Computed values

## a single Mn adatom on monolayer MoS2 under 3% of biaxial tension
HSE06+D3(BJ)//r2SCAN+rVV10 results
remark: the same calculation in r2SCAN+rVV10 missed its lab check on metal adatoms; the program warned about an electronic state; may depend on the cell and k-mesh; functionals disagree on its spin
energy of adsorption from the free atom (negative for stable adsorption): -1.372 eV

## a single Mo adatom on Al(111) with Mg in a quarter of its top layer
r2SCAN+rVV10 results
remark: this method missed its lab check on metal adatoms; the adatom is metastable, as it's lower once it enters or rearranges the surface; functionals disagree on its spin; the added element's arrangement is assumed
energy of adsorption from the free atom (negative for stable adsorption): -2.912 eV

## isolated Ga atom on Ru(0001) precovered with 1 ML of fcc-site H
r2SCAN+rVV10 results
remark: this method missed its lab check on metal adatoms
energy of adsorption from the free atom (negative for stable adsorption): -2.619 eV

## a single Mn adatom on Cu(110) under 1.5% of biaxial tension
PBEsol results
remark: the same calculation in r2SCAN+rVV10 missed its lab check on metal adatoms
energy of adsorption from the free atom (negative for stable adsorption): -3.427 eV

## a single N adatom on Ir(110)
RPBE results
remark: not checked against measurements
energy of adsorption from the free atom (negative for stable adsorption): -5.432 eV

## hydrogen adatom on magnesium (0001)
r2SCAN+rVV10 results
remark: not checked against measurements
energy of adsorption from the free atom (negative for stable adsorption): -2.466 eV

## Na (isolated adatom) on ZrO2 (monoclinic, bare (-111) face)
r2SCAN+rVV10 results
remark: this method missed its lab check on metal adatoms
energy of adsorption from the free atom (negative for stable adsorption): -1.035 eV

## oxygen adatom on gold (111)
RPBE results
remark: not checked against measurements
energy of adsorption from the free atom (negative for stable adsorption): -2.809 eV

## single O adatom on clean GaAs(110)
PBEsol results
remark: not checked against measurements
energy of adsorption from the free atom (negative for stable adsorption): -4.940 eV

## Hf/θ-TaN(0001) (single adatom, clean Ta-terminated surface)
rev-vdW-DF2 results
remark: the same calculation in r2SCAN+rVV10 missed its lab check on metal adatoms
energy of adsorption from the free atom (negative for stable adsorption): -6.010 eV

## one Ti adatom on strained Co(0001) (εxx = εyy = +3%)
r2SCAN+rVV10 results
remark: this method missed its lab check on metal adatoms
energy of adsorption from the free atom (negative for stable adsorption): -4.915 eV

## Ag adatom on bare WC(0001), W-terminated
rev-vdW-DF2 results
remark: the same calculation in r2SCAN+rVV10 missed its lab check on metal adatoms
energy of adsorption from the free atom (negative for stable adsorption): -2.755 eV

## silver adatom on osmium (0001)
RPBE results
remark: the same calculation in r2SCAN+rVV10 missed its lab check on metal adatoms
energy of adsorption from the free atom (negative for stable adsorption): -2.250 eV

## phosphorus adatom on zinc (0001)
PBEsol results
remark: not checked against measurements
energy of adsorption from the free atom (negative for stable adsorption): -3.584 eV

## isolated Al adatom on F-passivated Si(111) with one F per top-layer Si atom
PBEsol results
remark: the same calculation in r2SCAN+rVV10 missed its lab check on metal adatoms; an idealized termination
energy of adsorption from the free atom (negative for stable adsorption): -1.947 eV

## isolated Ge adatom on the clean (001) surface of tetragonal β-Mo2N-type W2N
RPBE results
remark: not checked against measurements; the surface is metastable, as it has a lower form
energy of adsorption from the free atom (negative for stable adsorption): -4.608 eV

## silicon adatom on tantalum (100)
PBEsol results
remark: not checked against measurements
energy of adsorption from the free atom (negative for stable adsorption): -7.037 eV

## rhenium adatom on nickel (111)
RPBE results
remark: the same calculation in r2SCAN+rVV10 missed its lab check on metal adatoms; functionals disagree on its spin
energy of adsorption from the free atom (negative for stable adsorption): -3.640 eV

## single Sn adatom on clean TaC(100)
RPBE results
remark: the same calculation in r2SCAN+rVV10 missed its lab check on metal adatoms
energy of adsorption from the free atom (negative for stable adsorption): -2.804 eV

## adsorbed B monomer on the clean (001) surface of beta-Mo2N
rev-vdW-DF2 results
remark: not checked against measurements
energy of adsorption from the free atom (negative for stable adsorption): -6.912 eV

## silver adatom on vanadium (110)
PBEsol results
remark: the same calculation in r2SCAN+rVV10 missed its lab check on metal adatoms
energy of adsorption from the free atom (negative for stable adsorption): -3.255 eV

## Si adatom on single-layer 1T-PtS2
HSE06+D3(BJ)//r2SCAN+rVV10 results
remark: not checked against measurements
energy of adsorption from the free atom (negative for stable adsorption): -2.188 eV

## single Co adatom on bare rutile TiO2(110)
rev-vdW-DF2 results
remark: the same calculation in r2SCAN+rVV10 missed its lab check on metal adatoms; the adatom is metastable, as it's lower once it enters or rearranges the surface; depends on the slab's thickness
energy of adsorption from the free atom (negative for stable adsorption): -2.814 eV

## isolated Y adatom on single-layer MoTe2
rev-vdW-DF2 results
remark: the same calculation in r2SCAN+rVV10 missed its lab check on metal adatoms; a closer site of lower spin may have been missed
energy of adsorption from the free atom (negative for stable adsorption): -1.891 eV

## a single Al adatom on monolayer 1T-PtSe2
HSE06+D3(BJ)//r2SCAN+rVV10 results
remark: the same calculation in r2SCAN+rVV10 missed its lab check on metal adatoms; may depend on the cell and k-mesh
energy of adsorption from the free atom (negative for stable adsorption): -1.943 eV

## single Au adatom on clean InP(110)
HSE06+D3(BJ)//r2SCAN+rVV10 results
remark: the same calculation in r2SCAN+rVV10 missed its lab check on metal adatoms
energy of adsorption from the free atom (negative for stable adsorption): -2.362 eV

## single Hf adatom on clean ZrN(100)
r2SCAN+rVV10 results
remark: this method missed its lab check on metal adatoms; the program warned about an electronic state
energy of adsorption from the free atom (negative for stable adsorption): -4.260 eV

## single Co atom adsorbed on a two-monolayer pseudomorphic Co film on Rh(111)
r2SCAN+rVV10 results
remark: this method missed its lab check on metal adatoms; it's partly embedded in the top layer; the added element's arrangement is assumed
energy of adsorption from the free atom (negative for stable adsorption): -4.108 eV

## a single Sn adatom on bare GaN(10-10)
r2SCAN+rVV10 results
remark: this method missed its lab check on metal adatoms
energy of adsorption from the free atom (negative for stable adsorption): -2.839 eV

## isolated Ge adatom on single-layer MoSe2
rev-vdW-DF2 results
remark: not checked against measurements; functionals disagree on its spin
energy of adsorption from the free atom (negative for stable adsorption): -1.226 eV

## isolated Rh adatom on single-layer WS2
rev-vdW-DF2 results
remark: the same calculation in r2SCAN+rVV10 missed its lab check on metal adatoms
energy of adsorption from the free atom (negative for stable adsorption): -2.992 eV

## Co adatom on single-layer 1T-HfSe2
r2SCAN+rVV10 results
remark: this method missed its lab check on metal adatoms; functionals disagree on its spin
energy of adsorption from the free atom (negative for stable adsorption): -3.313 eV